Simulation summary

* antimony sulphoiodide (space group No. 62): r2SCAN+rVV10 calculated band gap 1.82 eV [measured: optical gap 1.95 eV (paraelectric, 300 K, optical absorption edge)]
* In2Ga2AlAs5 (space group R3m): GGA-PBEsol energy of formation -0.26 eV per atom
* GaNO4(1 0 0) (space group No. 82), 4.5 Å film: DFT-LDA ionization potential 8.10 eV
* hexagonal-diamond germanium, H_i[0], 36-atom cell, from the pure elements: GGA-PBE (remark: doubtful: it includes the strain energy of another functional's geometry) defect formation energy 1.55 eV
* ScLa2AlO6 (space group No. 148): r²SCAN (remark: doubtful) hole mass (harmonic mean over directions) 1.052 m_e
* cuprite (red copper oxide), (1 1 1)-oriented surface, 9.7 Å film: r²SCAN calculated band gap 0.70 eV [measured: bulk Cu2O (Pn-3m): band gap 2.1 eV (direct)]
* WMo3S4Se4 (space group No. 8), vanadium-on-Mo substitution (site 3 of 3), 16.7% V: MS2 calculated widest gap near the Fermi level 0.717 eV, calculated gap between filled and empty levels 0.000 eV
* Y2ScInN4(11-20) (space group No. 166), 6.7 Å film: GGA-PBE ionization potential 3.54 eV
* FeCoNi2B2(1 1 0) (space group No. 42), 3.6 Å film: GGA-PBEsol mean distance to the nearest neighbour 1.941 Å, distance between the film's outermost nuclei 2.461 Å, shortest distance between two atoms 1.822 Å
* Al2Ga4P3As3 (space group No. 1): GFN1-xTB (tight binding) longitudinal speed of sound in a polycrystal 5.055 km/s, transverse speed of sound in a polycrystal 2.819 km/s, elastic Debye temperature 330.8 K
* PtPdSe4(0 1 0) (space group No. 14), 11.8 Å film: GGA-PBEsol surface energy 0.63 J/m²
* aluminum(III) oxide(11-20) (space group No. 160), 4.5 Å film: rigid-ion Morse (force field) surface energy 2.40 J/m² [measured: Al2O3 (phase not stated): mean surface energy 0.905 J/m² (face)]
* Ga3AlP2As2 (space group No. 1): GGA-PBEsol calculated widest gap near the Fermi level 1.150 eV, calculated gap between filled and empty levels 1.150 eV
* indium monobromide(0 1 0) (space group No. 63), 12.1 Å film: r²SCAN electron affinity 3.06 eV
* Mo4S4SeTe3 (space group No. 8), vanadium-on-Mo substitution (next to 4 S and 2 Se), 1 in 8: optB88-vdW (remark: doubtful: it includes the strain energy of another functional's geometry) substitution energy -0.42 eV
* YInV2O8 (space group No. 82): GGA-PBE (remark: doubtful) mean electron mass 2.17 electron masses
* BiSbTe3 (space group No. 160), two-dimensional structure, 3 layers: PBE0@PBE calculated smallest direct gap 0.962 eV
* C15 TiCo2, Ti_Co[0], 24-atom cell, Co-rich: GGA-PBE (remark: doubtful: it includes the strain energy of another functional's geometry) defect formation energy 1.45 eV
* elemental lithium (space group No. 225): GGA-PBE calculated band gap 0.00 eV [measured: Li (bcc, Im-3m): band gap 0 eV (a metal, no gap)]
* SnSb2STe3 (space group No. 8): rVV10 volume 32.1 Å³ per atom
* NaLiZn3Te4 (space group P-43m): GGA-PBEsol (remark: doubtful) static permittivity 11.7
* TiC (space group P63/mmc), (0001) surface, 17.2 Å film: GGA-PBE surface energy 1.73 J/m² [measured: TiC (Fm-3m): mean surface energy 1.19 J/m² (polycrystal)]
* TiRuTe (space group F-43m), (110) surface, 10.7 Å film: HSE electron affinity 3.50 eV
* TiMoSeTe3 (space group No. 156), P_Te (site 1 of 3), 1 in 12: rev-vdW-DF2 density of states within about 0.4 eV of the Fermi level 0.443 states/eV per atom
* CuAl2-type chromium diantimonide(1 0 1) (space group No. 140), 6.5 Å film: DFT-LDA density of states within about 0.2 eV of the Fermi level 0.861 states/eV per atom, spin polarisation near the Fermi level 20.04 %, largest spin moment on one atom 2.800 μB
* NaCuO2 (space group Cmcm): GGA-PBEsol lattice constant a 3.647 Å, lattice constant b 10.81 Å, lattice constant c 5.345 Å
* W6Mo (space group No. 12): r²SCAN lattice constant a 18.20 Å, lattice constant b 4.475 Å, lattice constant c 2.743 Å
* Li2FCl(11-20) (space group No. 156), 14.2 Å film: r2SCAN0+D4 calculated smallest direct gap 7.921 eV
* TiSiO4 (space group Cmmm), neutral O interstitial, 24-atom cell: HSE calculated widest gap near the Fermi level 3.103 eV, calculated gap between filled and empty levels 3.103 eV
* GeSiO4(0 1 0) (space group No. 65), 12.3 Å film: r²SCAN surface energy 1.23 J/m²
* ZrTiSi2 (space group Pmn21), (100) surface, 7.4 Å film: GGA-PBE work function 3.72 eV
* HfTiZr2O8 (space group P-1): GGA-PBEsol (remark: doubtful) mean electron mass 1.02 electron masses